Calculated properties

Task: estimate the HSE result for the (11-20) surface of InAl2PSb2 (P3m1) (8.5 Å film).
Answer: ionization potential 5.31 eV

Task: estimate the GGA-PBEsol result for a (11-20) slab of Y2AsSb (about 8 Å thick, orientation given in the ordered crystal's axes, with lutetium in place of the outermost yttrium).
Answer: mean distance to the nearest neighbour 2.814 Å, height between the outermost atoms 6.465 Å and distance from a replaced site to the nearest atom of the rest of the film 2.752 Å

Q: What does optB86b-vdW give for an Ir-on-Nb substitution in CrB-type niobium monoboride (Cmcm, No. 63) (1 of 14 replaced) (remark: doubtful: it includes the strain energy of another functional's geometry)?
A: The substitution energy is 1.90 eV.

Q: What does GGA-PBEsol give for the (100) facet of monoclinic In3Ga2As5 (C2, No. 5) (9.4 Å thick film) (remark: doubtful: the cells may differ in a second way, such as a distortion that only some of them made, so their differences needn't come from the stated change)?
A: The ionization potential is 5.03 eV.

Q: What does HSE give for a neutral Hg vacancy defect (next to 4 Se) in monoclinic Cd2Hg2SSe3 (Pm, No. 6) (32-atom cell, μi = μi(pure element)) (remark: doubtful: it includes the strain energy of another functional's geometry)?
A: The formation energy is 3.25 eV.

Q: What does HISS give for Br substituting for Se (site 1 of 3) in HfZrSe3Te (P-3m1) (1 in 18)?
A: The density of states within about 0.4 eV of the Fermi level is 0.193 states/eV per atom.

Task: estimate the r2SCAN+D3(BJ) result for a Sb-on-As substitution (site 1 of 4) in anorpiment (diarsenic trisulfide) (1 of 16 replaced).
Answer: lattice constant a 5.782 Å, lattice constant b 8.827 Å, lattice constant c 10.26 Å, mean distance from the doped site to its 3 nearest neighbours 2.467 Å and change in volume per atom 0.733 %

Task: estimate the DFT-LDA result for a neutral Mg vacancy (4-fold site) in Mg6YAg4 (P-6m2) (33-atom cell).
Answer: density of states within about 0.4 eV of the Fermi level 0.421 states/eV per atom

Q: What does GGA-PBEsol give for the (001) facet of monoclinic FePSe (P2_1/c, No. 14) (5.3 Å thick film)?
A: The calculated band gap is 0.00 eV.

Task: estimate the MS-B86bl result for the (110) facet of orthorhombic Nb8Ge (Fmmm, No. 69) (8.3 Å thick film).
Answer: calculated band gap 0.00 eV

Q: What does HSE give for the (010) facet of monoclinic Ba3Pd2Cu2 (C2/m, No. 12) (4.4 Å thick film)?
A: The work function is 2.10 eV.

Task: estimate the r²SCAN result for I substituting for Se (site 2 of 3) in MgSn4Se5 (C2/m) (1 in 15).
Answer: density of states within about 0.4 eV of the Fermi level 0.147 states/eV per atom

Q: What does DFT-LDA give for rhombohedral K5LiSb2 (R-3m, No. 166)?
A: The calculated widest gap near the Fermi level is 0.434 eV and the calculated gap between filled and empty levels is 0.434 eV.

Task: estimate the HISS result for fcc ruthenium monohydride.
Answer: calculated band gap 0.00 eV

Task: estimate the WC result for a Pd-on-Ge substitution in alpha-quartz germanium oxide (P3_121, No. 152) (1 of 9 replaced) (remark: doubtful: it includes the strain energy of another functional's geometry).
Answer: substitution energy 6.26 eV

Q: What does HSEsol give for a neutral Sc vacancy defect in rhombohedral ScCd3InO6 (R3m, No. 160) (44 atoms per supercell)?
A: The calculated widest gap near the Fermi level is 1.234 eV, the calculated gap between filled and empty levels is 0.066 eV, the net spin moment of the cell is 3 μB and the largest spin moment on one atom is 0.319 μB.

Q: What does HSE give for the (001) surface of CsTl2NbTe4 (I-42m) (4.5 Å film)?
A: The electron affinity is 3.16 eV.

Task: estimate the r²SCAN result for a neutral Nb vacancy defect (14-fold site) in trigonal Ta2Nb2W7Mo (P3m1, No. 156) (36 atoms per supercell).
Answer: mean outward shift of the defect site's first shell of neighbours -0.040 Å and largest shift of a host atom 0.088 Å

Q: What does HSE give for a Ta-on-Sn substitution in L12 Ni3Sn (1 of 8 replaced)?
A: The density of states within about 0.4 eV of the Fermi level is 0.278 states/eV per atom.

Task: estimate the GGA-PBEsol result for the (100) facet of monoclinic Co3PtPd2 (C2/m, No. 12) (10.9 Å thick film).
Answer: work function 4.91 eV

Q: What does r²SCAN give for tetragonal BaRuIrAs2 (I-4m2, No. 119)?
A: The lattice constant a is 4.118 Å, the lattice constant c is 12.72 Å, the density is 8.932 g/cm³, the mean distance to the nearest neighbour is 2.641 Å and the shortest distance between two atoms is 2.434 Å.

Q: What does r²SCAN give for Y substituting for Sr in SrCa7 (Fm-3m) (1 in 4)?
A: The lattice constant a is 11.21 Å, the mean distance from the doped site to its 12 nearest neighbours is 3.866 Å and the change in volume per atom is -1.861 %.

Q: What does HSE give for a neutral O interstitial in SrAsH (R3m) (48-atom cell, from the pure elements) (remark: doubtful: it includes the strain energy of another functional's geometry)?
A: The formation energy is -2.06 eV.

Task: estimate the HSE12s result for orthorhombic Sr5Cu3 (Fmmm, No. 69).
Answer: density of states within about 0.4 eV of the Fermi level 0.623 states/eV per atom

Q: What does r²SCAN give for triclinic CaLaRh2Sn4 (P-1, No. 2)?
A: The mean distance from La to its 13 nearest neighbours is 3.413 Å.

Q: What does GGA-PBEsol give for hexagonal Y3O (P6_322, No. 182)?
A: The density of states within about 0.4 eV of the Fermi level is 1.122 states/eV per atom.

Task: estimate the HSE result for monoclinic Hg3Zn3Se4Te2 (Cm, No. 8).
Answer: calculated widest gap near the Fermi level 0.761 eV and calculated gap between filled and empty levels 0.761 eV

Task: estimate the HSE result for orthorhombic Zr2Ag2InSn3 (Fmmm, No. 69).
Answer: bulk modulus 93 GPa

Q: What does r²SCAN give for hexagonal HfRu6Zn (P-6m2, No. 187)?
A: The formation energy is 0.02 eV/atom.

Q: What does GGA-PBEsol give for the (001) facet of cubic AgS2 (Pa-3, No. 205) (12.2 Å thick film)?
A: The work function is 5.18 eV.

Q: What does HSE give for a neutral In vacancy defect in trigonal InGaF6 (P-31c, No. 163) (48-atom cell, μi = μi(pure element)) (remark: doubtful: it includes the strain energy of another functional's geometry)?
A: The formation energy is 14.52 eV.

Q: What does GGA-PBEsol give for cubic ScHfRhCo (F-43m, No. 216)?
A: The formation energy is -0.64 eV/atom.